First-principles data

We ran MGGAC on Au2I4InK in #23 and found that its calculated bandgap energy is 2.95 eV.

When a nanosheet of Ga4S2SeTe in #6 (1-layer) is calculated with HSE06+D3, the calculated bandgap energy is 2.33 eV.

When BaBi2O6Sr in #8 is calculated with SCAN+rVV10 (remark: doubtful: the result may owe much to the strain of another method's geometry), the calculated bandgap energy is 0.54 eV.

We ran HSE06+D3(BJ) on HfTe18Ti5 in #1 and found that its calculated bandgap energy is 0.00 eV.

When BaCd2Rb2S2Se2 in #8 is calculated with TPSSh, the calculated bandgap energy is 2.33 eV.

We ran BLYP on La4PAs3 in Cmmm and found that its calculated bandgap energy is 0.00 eV.

We ran HSE on AgInSTe (010) in #9 (film 4.3 angstroms in thickness) and found that its calculated bandgap energy is 2.67 eV.

When a (0001)-oriented film of Co2Fe2Ge (slab thickness of about 12 Å, indexed in the ordered cell, Fe atoms nearest the surface replaced with Mn) is calculated with DFT-LDA, the calculated bandgap energy is 0.00 eV.

When La2Ru4AlIn3B2 in I4mm is calculated with OFR2, the calculated bandgap energy is 0.00 eV.

When Ca2RuSi2 (010) in #12 (film 8.5 angstroms in thickness) is calculated with optPBE-vdW, the calculated bandgap energy is 0.00 eV.

We ran HISS+SOC on InPt2SbSr (010) in #11 (film 9.0 angstroms in thickness) and found that its calculated bandgap energy is 0.00 eV.

We ran mBEEF on AgMgSr2 (110) in #123 (film 8.3 angstroms in thickness) and found that its calculated bandgap energy is 0.00 eV.

When CuGa4Rh3 (100) in #139 (film 8.0 angstroms in thickness) is calculated with HSE, the calculated bandgap energy is 0.00 eV.

We ran HSE12s on Mo7Ta in #166 and found that its calculated bandgap energy is 0.00 eV.

When the (10-10) surface of ThIrAl in P-62m (18.5 Å film) is calculated with GGA-PBEsol, the calculated bandgap energy is 0.00 eV.

Experimentally, bulk ZnO (P63mc) has a band gap of 3.4 eV (298 K). We ran HSEsol on the (100) surface plane of ZnO (zinc monoxide) in #61 (film 8.2 angstroms in thickness) and found that its calculated bandgap energy is 2.84 eV.